First-principles data

nickel monoaluminide (Pm-3m), vacancy-mediated silver diffusion, on Al's site, paired with a vacancy of Al, rich limits set by the pure elements or spontaneous vacancies, ignoring other compounds by r2SCAN (remark: this method missed its lab check; diffusion in real samples may be far faster) → Ni-rich activation energy for diffusion via equilibrium vacancies 3.00 eV, Al-rich activation energy for diffusion via equilibrium vacancies 4.06 eV
tungsten (Im-3m), vacancy-mediated nickel diffusion, on W's site, paired with a vacancy of W by optB86b-vdW on r2SCAN geometries (remark: the same calculation in r2SCAN missed its lab check on differences between solutes) → intrinsic diffusion activation energy (equilibrium vacancies) 4.65 eV, extrinsic diffusion activation energy (fixed vacancy concentration) 1.37 eV
dititanium nitride (P42/mnm), vacancy-mediated silver diffusion, on Ti's site, paired with a vacancy of Ti, rich limits set by the pure elements or spontaneous vacancies, ignoring other compounds by optB86b-vdW on r2SCAN geometries (remark: the same calculation in r2SCAN missed its lab check; diffusion in real samples may be far faster) → Ti-rich activation energy for diffusion via equilibrium vacancies 5.57 eV, N-rich activation energy for diffusion via equilibrium vacancies 3.39 eV
ruthenium aluminide (Pm-3m), vacancy-mediated tungsten diffusion, on Al's site, paired with a vacancy of Al, rich limits set by the pure elements or spontaneous vacancies, ignoring other compounds by optB86b-vdW on r2SCAN geometries (remark: the same calculation in r2SCAN missed its lab check; the vacancy wasn't relaxed in its final electronic state; diffusion in real samples may be far faster) → Ru-rich activation energy for diffusion via equilibrium vacancies 6.81 eV, Al-rich activation energy for diffusion via equilibrium vacancies 8.07 eV
pentatitanium trisilicide (P63/mcm), vacancy-mediated tantalum diffusion, on Ti's site, paired with a vacancy of Ti, rich limits set by the pure elements or spontaneous vacancies, ignoring other compounds by PBEsol on r2SCAN geometries (remark: the same calculation in r2SCAN missed its lab check; diffusion in real samples may be far faster) → Ti-rich activation energy for diffusion via equilibrium vacancies 6.08 eV, Si-rich activation energy for diffusion via equilibrium vacancies 4.74 eV
titanium trialuminide (I4/mmm), vacancy-mediated silicon diffusion, on Al's site, paired with a vacancy of Al, rich limits set by the pure elements or spontaneous vacancies, ignoring other compounds by optB86b-vdW on r2SCAN geometries (remark: the same calculation in r2SCAN missed its lab check; an upper bound; diffusion in real samples may be far faster) → Ti-rich activation energy for diffusion via equilibrium vacancies 2.67 eV, Al-rich activation energy for diffusion via equilibrium vacancies 3.21 eV
scandium trialuminide (Pm-3m), vacancy-mediated rhodium diffusion, on Al's site, paired with a vacancy of Al, rich limits set by the pure elements or spontaneous vacancies, ignoring other compounds by r2SCAN (remark: this method missed its lab check; diffusion in real samples may be far faster) → Al-rich activation energy for diffusion via equilibrium vacancies 3.27 eV, Sc-rich activation energy for diffusion via equilibrium vacancies 2.61 eV
cobalt disilicide (Fm-3m), vacancy-mediated tin diffusion, on Si's site, paired with a vacancy of Si, rich limits set by the pure elements or spontaneous vacancies, ignoring other compounds by PBEsol on r2SCAN geometries (remark: the same calculation in r2SCAN missed its lab check; a structure wasn't relaxed in its final electronic state; diffusion in real samples may be far faster) → Co-rich activation energy for diffusion via equilibrium vacancies 2.73 eV, Si-rich activation energy for diffusion via equilibrium vacancies 3.60 eV
nickel monosilicide (Pnma), vacancy-mediated cobalt diffusion, on Si's site, paired with a vacancy of Si, axes b < a < c, rich limits set by the pure elements or spontaneous vacancies, ignoring other compounds by PBEsol on r2SCAN geometries (remark: the same calculation in r2SCAN missed its lab check; an upper bound; diffusion in real samples may be far faster) → Ni-rich activation energy for diffusion via equilibrium vacancies 1.66 eV, Si-rich activation energy for diffusion via equilibrium vacancies 2.84 eV
titanium diboride (P6/mmm), vacancy-mediated copper diffusion, on Ti's site, paired with a vacancy of Ti, rich limits set by the pure elements or spontaneous vacancies, ignoring other compounds by r2SCAN (remark: this method missed its lab check; may not be converged with the cell's size; an upper bound; diffusion in real samples may be far faster) → Ti-rich activation energy for diffusion via equilibrium vacancies 10.04 eV, B-rich activation energy for diffusion via equilibrium vacancies 6.68 eV
tantalum carbide (Fm-3m), vacancy-mediated lithium diffusion, on Ta's site, paired with a vacancy of Ta, rich limits set by the pure elements or spontaneous vacancies, ignoring other compounds by RPBE on r2SCAN geometries (remark: the same calculation in r2SCAN missed its lab check; the lowest pair isn't fully relaxed; may not be converged with the cell's size; diffusion in real samples may be far faster) → Ta-rich activation energy for diffusion via equilibrium vacancies 7.23 eV, C-rich activation energy for diffusion via equilibrium vacancies 6.82 eV
molybdenum (Im-3m), vacancy-mediated tungsten diffusion, on Mo's site, paired with a vacancy of Mo by RPBE on r2SCAN geometries (remark: the same calculation in r2SCAN missed its lab check on differences between solutes) → intrinsic diffusion activation energy (equilibrium vacancies) 4.23 eV, extrinsic diffusion activation energy (fixed vacancy concentration) 1.44 eV
molybdenum monocarbide (P-6m2), vacancy-mediated cobalt diffusion, on Mo's site, paired with a vacancy of Mo, rich limits set by the pure elements or spontaneous vacancies, ignoring other compounds by r2SCAN (remark: this method missed its lab check; diffusion in real samples may be far faster) → Mo-rich activation energy for diffusion via equilibrium vacancies 8.47 eV, C-rich activation energy for diffusion via equilibrium vacancies 8.04 eV
TiTaN2 (I41/amd), Al migration by the vacancy mechanism, an ordered alloy, on N's site, paired with a vacancy of N by r2SCAN (remark: this method missed its lab check; diffusion in real samples may be far faster) → activation energy of diffusion with equilibrium vacancies, referenced to N2 3.02 eV
AlTi2C (P63/mmc), vacancy-mediated cobalt diffusion, on Al's site, paired with a vacancy of Al by optB86b-vdW on r2SCAN geometries (remark: the same calculation in r2SCAN missed its lab check; a lower path may be missing; diffusion in real samples may be far faster) → activation energy of diffusion with equilibrium vacancies, referenced to bulk Al 3.57 eV
RuTi (Pm-3m), Cu migration by the vacancy mechanism, on Ru's site, paired with a vacancy of Ru, rich limits set by the pure elements or spontaneous vacancies, ignoring other compounds by RPBE on r2SCAN geometries (remark: the same calculation in r2SCAN missed its lab check; an upper bound; diffusion in real samples may be far faster) → Ru-rich activation energy for diffusion via equilibrium vacancies 6.20 eV, Ti-rich activation energy for diffusion via equilibrium vacancies 4.72 eV